First-principles data

## the gas-phase protolysis Ru(C2H5)Cp(CO)2 + HCOOH → Ru(HCOO)Cp(CO)2 + C2H6
ωB97X-D3(BJ) results
entropy of the singlet transition state for step 1 of 2 relative to the separated reactants at 298 K and 1 bar: -169.8 J/(mol K)
vibrational zero-point term in H(TS) − H(separated reactants) for elementary step 1 of 2 along the singlet route: -10.4 kJ/mol

## Co(CO)3 + N2O → CoO(CO)3 + N2 (O transfer, gas phase)
ωB97X-D3(BJ) results
remark: spin-contaminated
transition-state entropy at 298 K and 1 bar (relative to the separated reactants, doublet path, step 2 of 2): -127.2 J/(mol K)
zero-point contribution to the transition-state enthalpy (relative to the separated reactants, doublet path, step 2 of 2): -5.0 kJ/mol

## gas-phase ligand exchange Mo(N(CH3)2)4 + BH3 → MoH(N(CH3)2)3 + BH2N(CH3)2
ωB97X-D3(BJ) results
entropy of the singlet transition state for step 2 of 2 relative to the separated reactants at 298 K and 1 bar: -146.9 J/(mol K)
vibrational zero-point term in H(TS) − H(separated reactants) for elementary step 2 of 2 along the singlet route: 14.3 kJ/mol

## the gas-phase ligand exchange TiI4 + BCl3 → TiClI3 + BCl2I
ωB97X-D3(BJ) results
entropy of the singlet transition state for step 1 of 2 relative to the separated reactants at 298 K and 1 bar: -158.4 J/(mol K)
vibrational zero-point term in H(TS) − H(separated reactants) for elementary step 1 of 2 along the singlet route: 0.1 kJ/mol

## the gas-phase ligand exchange Co(acac)2 + AlH3 → CoH(acac) + AlH2(acac), acac: acetylacetonate
ωB97X-D3(BJ) results
transition-state entropy at 298 K and 1 bar (relative to the separated reactants, quartet path, step 2 of 2): -158.6 J/(mol K)
zero-point contribution to the transition-state enthalpy (relative to the separated reactants, quartet path, step 2 of 2): 14.5 kJ/mol

## gas-phase oxidative addition Rh(EtCp) + SiH4 → RhH(EtCp)(SiH3)
ωB97X-D3(BJ) results
transition-state entropy at 298 K and 1 bar (relative to the separated reactants, triplet path, step 2 of 2): -139.3 J/(mol K)
zero-point contribution to the transition-state enthalpy (relative to the separated reactants, triplet path, step 2 of 2): 0.2 kJ/mol

## the gas-phase ligand exchange Pt(CH3)2(cod) + Si2H6 → PtH(CH3)(cod) + CH3SiH2SiH3, cod: 1,5-cyclooctadiene
ωB97X-D3(BJ) results
entropy of the singlet transition state for step 2 of 2 relative to the separated reactants at 298 K and 1 bar: -170.7 J/(mol K)
vibrational zero-point term in H(TS) − H(separated reactants) for elementary step 2 of 2 along the singlet route: 8.1 kJ/mol

## gas-phase oxidative addition Rh(C2H4)Cp + H2 → RhH2(C2H4)Cp
ωB97X-D3(BJ) results
entropy of the singlet transition state for step 2 of 2 relative to the separated reactants at 298 K and 1 bar: -126.1 J/(mol K)
vibrational zero-point term in H(TS) − H(separated reactants) for elementary step 2 of 2 along the singlet route: 18.4 kJ/mol

## gas-phase ligand exchange WH2Cp2 + Zn(C2H5)2 → WH(C2H5)Cp2 + ZnH(C2H5)
ωB97X-D3(BJ) results
transition-state entropy at 298 K and 1 bar (relative to the separated reactants, singlet path): -194.7 J/(mol K)
zero-point contribution to the transition-state enthalpy (relative to the separated reactants, singlet path): 3.0 kJ/mol

## gas-phase ligand-exchange pathway from Ir(acac)(CO)$_{2}$ + BH$_{3}$ to IrH(CO)$_{2}$ + BH$_{2}$OC(CH$_{3}$)(CHC(CH$_{3}$)(O)), acac: acetylacetonate
ωB97X-D3(BJ) results
entropy of the singlet transition state for step 1 of 2 relative to the separated reactants at 298 K and 1 bar: -145.0 J/(mol K)
vibrational zero-point term in H(TS) − H(separated reactants) for elementary step 1 of 2 along the singlet route: 11.3 kJ/mol

## metathesis reaction RhCl(PF3)2 + SiH2Cl2 → RhH(PF3)2 + SiHCl3 in the gas phase
ωB97X-D3(BJ) results
entropy of the singlet transition state for step 2 of 2 relative to the separated reactants at 298 K and 1 bar: -196.8 J/(mol K)
vibrational zero-point term in H(TS) − H(separated reactants) for elementary step 2 of 2 along the singlet route: 1.6 kJ/mol

## gas-phase reaction HfCpCl3 + cyclo[OSiH2OSiH2OSiH2OSiH2] → Hf(OSiH2OSiH2OSiH2OSiH2Cl)CpCl2, second reactant: a molecular model of a siloxane ring of four Si; surface modeled: silica
ωB97X-D3(BJ) results
transition-state entropy at 298 K and 1 bar (relative to the separated reactants, singlet path): -229.1 J/(mol K)
zero-point contribution to the transition-state enthalpy (relative to the separated reactants, singlet path): 5.8 kJ/mol

## vapor-phase conversion of HfCl$_{4}$ and SiH$_{2}$Cl$_{2}$ into HfHCl$_{3}$ and SiHCl$_{3}$ by exchange of ligands
ωB97X-D3(BJ) results
entropy of the singlet transition state for step 1 of 2 relative to the separated reactants at 298 K and 1 bar: -172.5 J/(mol K)
vibrational zero-point term in H(TS) − H(separated reactants) for elementary step 1 of 2 along the singlet route: 4.2 kJ/mol

## vapor-phase conversion of CuCl and AlH(CH$_{3}$)$_{2}$ into CuH and Al(CH$_{3}$)$_{2}$Cl by exchange of ligands
ωB97X-D3(BJ) results
entropy of the singlet transition state for step 1 of 2 relative to the separated reactants at 298 K and 1 bar: -168.0 J/(mol K)
vibrational zero-point term in H(TS) − H(separated reactants) for elementary step 1 of 2 along the singlet route: 4.3 kJ/mol

## the gas-phase addition MoO2F2 + HCHO → Mo(HCOO)(OH)F2
ωB97X-D3(BJ) results
transition-state entropy at 298 K and 1 bar (relative to the separated reactants, triplet path, step 2 of 2): -140.9 J/(mol K)
zero-point contribution to the transition-state enthalpy (relative to the separated reactants, triplet path, step 2 of 2): -7.6 kJ/mol

## silyl-transfer reaction IrCl(CO)$_{3}$ + SiH$_{4}$ → Ir(SiH$_{3}$)(CO)$_{3}$ + HCl in the gas phase
ωB97X-D3(BJ) results
entropy of the singlet transition state for step 1 of 2 relative to the separated reactants at 298 K and 1 bar: -147.5 J/(mol K)
vibrational zero-point term in H(TS) − H(separated reactants) for elementary step 1 of 2 along the singlet route: 4.7 kJ/mol

## gas-phase oxidative addition RhCp(CO) + CH4 → RhH(CH3)Cp(CO)
ωB97X-D3(BJ) results
entropy of the singlet transition state for step 2 of 2 relative to the separated reactants at 298 K and 1 bar: -140.8 J/(mol K)
vibrational zero-point term in H(TS) − H(separated reactants) for elementary step 2 of 2 along the singlet route: 1.9 kJ/mol

## gas-phase ligand exchange Ni(CH2CHCH2)Cp + AlCl3 → Ni(CH2CHCH2)Cl + AlCpCl2
ωB97X-D3(BJ) results
entropy of the singlet transition state for step 1 of 2 relative to the separated reactants at 298 K and 1 bar: -180.3 J/(mol K)
vibrational zero-point term in H(TS) − H(separated reactants) for elementary step 1 of 2 along the singlet route: 2.0 kJ/mol

## gas-phase ligand exchange Ru(C2H5)Cp(CO)2 + Al(CH3)3 → Ru(CH3)Cp(CO)2 + Al(C2H5)(CH3)2
ωB97X-D3(BJ) results
entropy of the singlet transition state for step 1 of 2 relative to the separated reactants at 298 K and 1 bar: -215.2 J/(mol K)
vibrational zero-point term in H(TS) − H(separated reactants) for elementary step 1 of 2 along the singlet route: 8.6 kJ/mol

## reaction of TiI4 with N2H4 to form Ti(NH2NH)I3 and HI in the gas phase
ωB97X-D3(BJ) results
entropy of the singlet transition state for step 2 of 2 relative to the separated reactants at 298 K and 1 bar: -153.3 J/(mol K)
vibrational zero-point term in H(TS) − H(separated reactants) for elementary step 2 of 2 along the singlet route: -11.0 kJ/mol

## the gas-phase ligand exchange WF6 + TiCl4 → WClF5 + TiCl3F
ωB97X-D3(BJ) results
entropy of the singlet transition state for step 1 of 2 relative to the separated reactants at 298 K and 1 bar: -150.1 J/(mol K)
vibrational zero-point term in H(TS) − H(separated reactants) for elementary step 1 of 2 along the singlet route: 2.9 kJ/mol

## vapor-phase conversion of HfF$_{4}$ and Al(C$_{2}$H$_{5}$)$_{3}$ into Hf(C$_{2}$H$_{5}$)F$_{3}$ and Al(C$_{2}$H$_{5}$)$_{2}$F by exchange of ligands
ωB97X-D3(BJ) results
entropy of the singlet transition state for step 2 of 2 relative to the separated reactants at 298 K and 1 bar: -169.7 J/(mol K)
vibrational zero-point term in H(TS) − H(separated reactants) for elementary step 2 of 2 along the singlet route: 4.7 kJ/mol

## the gas-phase silylation Ir(EtCp)(cod) + SiH4 → Ir(SiH3)(cod) + EtCpH, EtCpH: 1-ethylcyclopentadiene, cod: 1,5-cyclooctadiene
ωB97X-D3(BJ) results
entropy of the singlet transition state for step 1 of 2 relative to the separated reactants at 298 K and 1 bar: -152.1 J/(mol K)
vibrational zero-point term in H(TS) − H(separated reactants) for elementary step 1 of 2 along the singlet route: 5.3 kJ/mol

## the gas-phase protolysis TaI5 + N2H4 → Ta(NH2NH)I4 + HI
ωB97X-D3(BJ) results
entropy of the singlet transition state for step 1 of 2 relative to the separated reactants at 298 K and 1 bar: -197.2 J/(mol K)
vibrational zero-point term in H(TS) − H(separated reactants) for elementary step 1 of 2 along the singlet route: 8.0 kJ/mol

## the gas-phase addition MoO2Br2 + HCHO → Mo(HCOO)(OH)Br2
ωB97X-D3(BJ) results
transition-state entropy at 298 K and 1 bar (relative to the separated reactants, triplet path, step 2 of 2): -150.3 J/(mol K)
zero-point contribution to the transition-state enthalpy (relative to the separated reactants, triplet path, step 2 of 2): -6.4 kJ/mol

## gas-phase ligand exchange Mo(CH2CHCH2)Cp(CO)2 + AlCl3 → Mo(CH2CHCH2)Cl(CO)2 + AlCpCl2
ωB97X-D3(BJ) results
entropy of the singlet transition state for step 1 of 2 relative to the separated reactants at 298 K and 1 bar: -185.7 J/(mol K)
vibrational zero-point term in H(TS) − H(separated reactants) for elementary step 1 of 2 along the singlet route: 0.9 kJ/mol

## MoOCl$_{4}$ + BCl$_{3}$ → Mo(BCl$_{2}$O)Cl$_{5}$ (addition, gas phase)
ωB97X-D3(BJ) results
entropy of the singlet transition state for step 2 of 2 relative to the separated reactants at 298 K and 1 bar: -177.3 J/(mol K)
vibrational zero-point term in H(TS) − H(separated reactants) for elementary step 2 of 2 along the singlet route: 2.9 kJ/mol

## oxidative addition reaction MoCl$_{4}$ + H$_{2}$ → MoH$_{2}$Cl$_{4}$ in the gas phase
ωB97X-D3(BJ) results
transition-state entropy at 298 K and 1 bar (relative to the separated reactants, singlet path): -126.2 J/(mol K)
zero-point contribution to the transition-state enthalpy (relative to the separated reactants, singlet path): 18.1 kJ/mol

## gas-phase reaction Ru(C2H5)Cp(CO)2 + SiCl(OSiH3)3 → RuCpCl(CO)2 + Si(OSiH3)3(CH2CH3), second reactant: a molecular model of a chloride; surface modeled: silica
ωB97X-D3(BJ) results
entropy of the singlet transition state for step 2 of 2 relative to the separated reactants at 298 K and 1 bar: -233.5 J/(mol K)
vibrational zero-point term in H(TS) − H(separated reactants) for elementary step 2 of 2 along the singlet route: 2.4 kJ/mol

## gas-phase reaction Ru(cyclo[CHCHCHCHN])(EtCp) + Si(NH2)4 → Ru(EtCp)(NH2) + Si(NH2)3(cyclo[NCHCHCHCH]), second reactant: a molecular model of an amino group; surface modeled: silicon nitride
ωB97X-D3(BJ) results
entropy of the singlet transition state for step 1 of 2 relative to the separated reactants at 298 K and 1 bar: -181.7 J/(mol K)
vibrational zero-point term in H(TS) − H(separated reactants) for elementary step 1 of 2 along the singlet route: 3.2 kJ/mol

## gas-phase reaction Zr(N(CH3)2)4 + cyclo[NHSiH2NHSiH2] → Zr(NHSiH2NHSiH2N(CH3)2)(N(CH3)2)3, second reactant: a molecular model of a silazane ring of two Si; surface modeled: silicon nitride
ωB97X-D3(BJ) results
remark: a structure keeps a stray imaginary mode
entropy of the singlet transition state for step 2 of 2 relative to the separated reactants at 298 K and 1 bar: -227.1 J/(mol K)
vibrational zero-point term in H(TS) − H(separated reactants) for elementary step 2 of 2 along the singlet route: 15.8 kJ/mol

## gas-phase reaction Si(CH3)3(N(CH3)2) + Si(NH2)4 → Si(CH3)3(NH2) + Si(NH2)3(N(CH3)2), second reactant: a molecular model of an amino group; surface modeled: silicon nitride
ωB97X-D3(BJ) results
entropy of the singlet transition state for step 1 of 2 relative to the separated reactants at 298 K and 1 bar: -210.7 J/(mol K)
vibrational zero-point term in H(TS) − H(separated reactants) for elementary step 1 of 2 along the singlet route: 12.4 kJ/mol